When the reaction O-H* + HfCp2Cl2 → O-Hf(C5H5)Cl2* + CpH (HfCp2Cl2 = dichlorobis(cyclopentadienyl)hafnium) at a full inhibitor layer of acetic acid (bound by AcOH + OH* → C2H3O2* + H2O; 3.4 per nm²) on a-SiO₂ (4.1 OH/nm²) (lateral cell area: 1.45 nm²) is calculated with r²SCAN+rVV10 (remark: a spectator ligand has slipped on or left its metal; one patch of a glass that a learned potential made; the slab has a lower form), the Bader partial charge on the reacting O atom in the transition-state structure is -1.52 e, the Bader partial charge on the reacting H atom in the transition-state structure is 0.40 e, the Bader partial charge on the reacting Hf atom in the transition-state structure is 2.44 e and the Bader partial charge on the reacting C atom in the transition-state structure is -0.32 e.